crystal  symmetry  functional  remark  density of electronic states g(E) within roughly 0.4 eV on either side of the Fermi level [states/eV per atom]
MoSn₃Se₈  P3m1  HSE06  doubtful  0.136
GeC2As4  Pn-3m  r2SCAN  -  0.849
ZrTi₃Se₆Te₂  P3m1  r²SCAN+rVV10  -  0.342
In₃Al₃N₅Sb  P3m1  LDA  -  0.115